{"compound": "SrMn2As2", "space_group": "I4/mmm", "method": "DFT-r2SCAN", "B0 [GPa]": 51}
{"compound": "Co2TiIn", "space_group": "P4/mmm", "method": "DFT-r2SCAN", "B0 [GPa]": 138}
{"compound": "CaGa2P2", "space_group": "R-3m", "method": "DFT-r2SCAN", "B0 [GPa]": 71}
{"compound": "Ti3Ru2Ir", "space_group": "P4/mmm", "method": "DFT-r2SCAN", "B0 [GPa]": 234}
{"compound": "Ba5Ag2Sn", "space_group": "I4/mcm", "method": "DFT-r2SCAN", "B0 [GPa]": 20}
{"compound": "Ni6AlB2", "space_group": "Immm", "method": "DFT-r2SCAN", "B0 [GPa]": 225}
{"compound": "La4As2SeS", "space_group": "Imma", "method": "r²SCAN+rVV10", "B0 [GPa]": 76}
{"compound": "La4Ag3Zn", "space_group": "Pmm2", "method": "DFT-r2SCAN", "B0 [GPa]": 48}
{"compound": "MgMn4GaC2", "space_group": "P-6m2", "method": "DFT-r2SCAN", "B0 [GPa]": 128}
{"compound": "C26H22N6", "space_group": "P-1", "method": "r²SCAN+rVV10", "B0 [GPa]": 14}
{"compound": "PrPdZn", "space_group": "P-62m", "method": "DFT-r2SCAN", "B0 [GPa]": 85}
{"compound": "W2NiRh", "space_group": "Pmm2", "method": "DFT-r2SCAN", "B0 [GPa]": 298}
{"compound": "La3Sc5O12", "space_group": "Ia-3d", "method": "DFT-r2SCAN", "B0 [GPa]": 135}
{"compound": "RuIrP", "space_group": "F-43m", "method": "DFT-r2SCAN", "B0 [GPa]": 283}
{"compound": "In2SnSe", "space_group": "I-42d", "method": "r²SCAN+rVV10", "B0 [GPa]": 43}
{"compound": "MnCoIrAl", "space_group": "F-43m", "method": "DFT-r2SCAN", "B0 [GPa]": 186}
{"compound": "SrGa2Se4", "space_group": "I422", "method": "r²SCAN+rVV10", "B0 [GPa]": 36}
{"compound": "Y3Mg2AgAu2In", "space_group": "Amm2", "method": "DFT-r2SCAN", "B0 [GPa]": 77}
{"compound": "NiRhSe4", "space_group": "P2/m", "method": "r²SCAN+rVV10", "B0 [GPa]": 66}
{"compound": "SrPb", "space_group": "Cmcm", "method": "DFT-r2SCAN", "B0 [GPa]": 32}
{"compound": "MgRhPdZn", "space_group": "F-43m", "method": "DFT-r2SCAN", "B0 [GPa]": 147}
{"compound": "SrZn2As2", "space_group": "P-3m1", "method": "DFT-r2SCAN", "B0 [GPa]": 62}
{"compound": "CaCu2Al5", "space_group": "Immm", "method": "DFT-r2SCAN", "B0 [GPa]": 87}
{"compound": "CaSiF6 (calcium hexafluorosilicate)", "space_group": "Fm-3m", "method": "DFT-r2SCAN", "B0 [GPa]": 70}